{"compound": "SiH3(NMe2) adsorbed on amorphous InGaZnO4 with 6.9 OH per nm²", "system": "0.86 intact molecules per nm²", "method": "r2SCAN+rVV10", "remark": "partly dissociated, with a bond stretched by over 18%; one small patch, and a learned potential made the glass; the surface is metastable, as it has a lower form", "deformation energy of the surface [eV]": 1.91, "adsorbate deformation energy [eV]": 2.78, "adsorbate-surface interaction energy E_int at the adsorbed geometry [eV]": -6.02, "nonlocal correlation contribution to the adsorption energy (dispersion) [eV]": -0.44}
{"compound": "low-cristobalite SiO2 (101) facet terminated by single silanols at 4.9/nm²", "system": "C atom (in C6H20HfN3O3Sn; bonded to 3 H and N; one of 6 alike) of the adsorbed product of the step Hf-O-H* + Sn(NMe2)4 → Hf-O-Sn(NMe2)3* + HNMe2 (earlier: HfCl4 binds at O-H and loses Cl as HCl, then H2O replaces the grafted group's Cl with OH, releasing HCl (three times)), coverage = 0.61/nm2", "method": "r2SCAN on r2SCAN+rVV10 geometries", "remark": "the product may have lower forms", "C Bader charge (ground state) [e]": 0.32, "atoms-in-molecules (AIM) charge on C with the core vacancy present and its charge counted [e]": -0.73, "ΔN_Bader of the adsorbate (core-hole state minus ground state, overestimates charge transfer)": 0.07, "max–min spread in initial-state C 1s chemical shifts among like atoms [eV]": 0.49}